## Li4YNp3S8 (#166)
HSE06 hybrid DFT results
theoretical band gap: 1.0 eV

## RhAs2 (#14)
r2SCAN meta-GGA results
electron density of states mass: 1.4 m_e
effective density of conduction states at 300 K: 4.1e+19 per cm³
distance to the next conduction band: 0.00 eV
hole mass: 0.47 m_e
hole density of states mass: 0.72 m_e
effective density of valence states at 300 K: 1.5e+19 per cm³

## ScTaFeRu (#99)
r2SCAN meta-GGA results
mean interband ε2 from 800 to 2500 nm: 29

## GaIrS (#31)
r2SCAN meta-GGA results
gap slope with pressure: -14.8 meV/GPa
theoretical gap slope with log volume: 2.10 eV
theoretical least direct gap slope with log volume: -0.10 eV
hydrostatic bulk modulus: 142 GPa